Calculated properties

GGA-PBEsol predicts that B$_{2}$CrO$_{6}$Y (space group R-3, no. 148) has a W (frontier d-orbital bandwidth) of 0.38 eV, a largest transfer integral within the frontier d-band manifold of 0.032 eV and a spread in frontier d-orbital energies ε$_{d}$ of 0.03 eV. GGA-PBE predicts that K2Mo3As3 (space group P-6m2) has a mean atomic volume of 25.4 Å³/atom. r²SCAN predicts that CaAcV2O6 (space group Pmn21) has a maximum local magnetic moment of 1.09 Bohr magnetons, a volume magnetization μ$_{0M}$ of 0.00 T, a magnitude of the spin polarisation of the Fermi-level density of states of 0.0 % and an energy of the lowest non-ferromagnetic order relative to the ferromagnetic state of -52 meV per magnetic atom. GGA-PBE gives AsP$_{2}$Y$_{4}$ (space group P4/mmm, no. 123) a density of 4.52 g/cc, an energy above the convex hull of competing phases of 68 meV/atom, a cohesive energy (E$_{coh}$) of 5.14 eV atom⁻¹ and a total DOS at the Fermi energy of 0.72 per eV per atom.